Calculated properties

reaction of adsorbed cyclo[C(CCH3)CHCH(O)CHCH] with adsorbed O to adsorbed cyclo[C(CCH2)CHCH(O)CHCH] and OH on Ru(10-11); RPBE//rev-vdW-DF2 (remark: not checked against measurements); reaction energy with each species adsorbed separately 0.47 eV
loss of one F atom from adsorbed SiFCH3 to the Mo(110) surface, leaving SiCH3* and F*; r2SCAN+rVV10//rev-vdW-DF2 (remark: not checked against measurements); reaction energy with each species adsorbed separately -0.66 eV